Task: estimate the DFT (r2SCAN) result for an O atom (bonded to 2 In and 1 Ga; 3.07 Å from the defect) at an O vacancy (charge 0; the missing O was bonded to 1 In, 1 Ga and 1 Zn; nearest metals In at 1.6 Å, Ga at 1.7 Å, Zn at 2.2 Å, Zn at 3.0 Å and Ga at 3.6 Å) in amorphous InGaZnO4 (remark: not checked against measurements; a learned potential made the glass; with the core hole its sign may differ).
Answer: O 1s XPS binding energy shift (initial-state approximation) referenced to the mean of all O sites in the defect-free film 0.31 eV and initial-state oxygen 1s core-electron binding energy minus that of the same atom without the defect -0.11 eV

Q: What does transition-state theory on r²SCAN+rVV10 give for the etch step (*O)2Si(OH)2 + HF(g) + NH3(g) → (*O)SiF(OH)2 + *OH + NH3(g) (HF breaking the Si-O back bond, with NH3 as the proton's relay) on α-quartz SiO2(0001) with 9.7 geminal silanols per nm² (1.44 nm² cell) (remark: this method missed its lab check on barriers; a lower path may exist; the products lie above the transition state)?
A: The log10 k_ads→TS (s⁻¹) at 25 °C, adsorbed state as reactant is -11.8, the log10 k_ads→TS (s⁻¹) at 250 °C, adsorbed state as reactant is -1.8 and the log10 k_ads→TS (s⁻¹) at 600 °C, adsorbed state as reactant is 3.4.